Simulation summary

According to PET-OMAD-S (machine-learned potential), Mg7ZnO8 [Cmmm] has an average lattice thermal conductivity at 300 K of 17.23 W/m-K and a directionally averaged lattice thermal conductivity at 300 K without isotope scattering of 18.01 W/m-K.
According to PET-OMAD-S (machine-learned potential), elpasolite Cs2LiLaCl6 has an atomic volume of 29.7 Å3/atom.
According to DFT-PBEsol, BaScAgS2Se [Cmcm] has a formation energy of -1.52 eV/atom.
According to DFT (LDA), Al5P2Sb3 [R3m] (remark: doubtful: the gap is so narrow that the bands may be inverted) has a hole conductivity effective mass (directional harmonic mean) of 0.217 m₀.
At the r2SCANh+SOC level, Sn3MgSe2Te2 [R3m] shows an atomic volume of 29.2 Å3/atom.
According to DFT-PBEsol, Pd8Te [I4/mmm] has a formation energy of -0.15 eV/atom.
At the DFT (r2SCAN) level, Zr6WPt [I4/mmm] (at 3 GPa) shows an atomic volume of 20.2 Å3/atom.
At the DFT (LDA) level, Se3S [P1] (remark: doubtful: it relaxed to a cell whose proportions differ from the given one's by over 8%) shows a highest Gamma-point phonon wavenumber of the calculated cell of 387.8 cm^-1.